DFT results

| Compound | System | Method | Remark | Thermochemical threshold energy at 0 K [eV] |
|---|---|---|---|---|
| appearance of O⁺ from gaseous SOBr under electron impact (co-products: SBr + 2 e⁻) | - | ωB97M-V//ωB97X-D3(BJ) | not checked against measurements; unsure, as CCSD(T) disagrees | 18.42 |
| gas-phase dissociative electron attachment e⁻ + GaCl2(dmae) → GaCl2 + dmae⁻ | dmae: 2-dimethylaminoethoxo | PBE0-D3(BJ)//ωB97X-D3(BJ) | not checked against measurements | 2.93 |
| the gas-phase dissociative electron attachment e⁻ + α-terpinene → C9H13 (SMILES C[CH]C1=CC=C(C)CC1) + CH3⁻ | parent molecule: 1-isopropyl-4-methyl-1,3-cyclohexadiene | B2GP-PLYP-D3(BJ)//ωB97X-D3(BJ) | not checked against measurements; spin-contaminated | 2.88 |
| gas-phase dissociative ionization e⁻ + Se(OH)(OiPr) → Se(OH) + OiPr⁺ (rearranged) + 2 e⁻ | - | CCSD(T)//ωB97X-D3(BJ) | not checked against measurements | 8.27 |
| the gas-phase dissociative electron attachment e⁻ + CH3CHFCH3 → iPr + F⁻ | parent molecule: 2-fluoropropane | CCSD(T)//ωB97X-D3(BJ) | not checked against measurements | 1.55 |
| the gas-phase ion-pair formation e⁻ + HfCl3(OSiH3) → HfCl2(OSiH3)⁺ + Cl⁻ + e⁻ | - | ωB97M-V//ωB97X-D3(BJ) | not checked against measurements | 8.98 |
| gas-phase dissociative electron attachment e⁻ + SnPhCl3 → SnPhCl2⁻ + Cl | - | r2SCAN-D4//ωB97X-D3(BJ) | not checked against measurements | 0.49 |
| gas-phase dissociative ionization e⁻ + SeEt2 → SeEt + C2H5⁺ + 2 e⁻ | - | B2GP-PLYP-D3(BJ)//ωB97X-D3(BJ) | not checked against measurements | 10.61 |
| gas-phase ion-pair formation e⁻ + Zn(OH)(acac) → Zn(OH)⁺ + acac⁻ + e⁻ | acac: acetylacetonato | PBE0-D3(BJ)//ωB97X-D3(BJ) | not checked against measurements | 10.03 |
| the gas-phase dissociative electron attachment e⁻ + Ga(acac) → Ga + acac⁻ | acac: acetylacetonato | CCSD(T)//ωB97X-D3(BJ) | not checked against measurements | 1.58 |
| electron ionization of gaseous ZnCl2(NH3) with neutral loss of ZnCl2 to leave NH3⁺ and 2 free electrons | - | B2GP-PLYP-D3(BJ)//ωB97X-D3(BJ) | not checked against measurements | 10.91 |
| the gas-phase dissociative electron attachment e⁻ + W(NH2)3 → W(NH2)2⁻ + NH2 | - | CCSD(T)//ωB97X-D3(BJ) | not checked against measurements | 3.24 |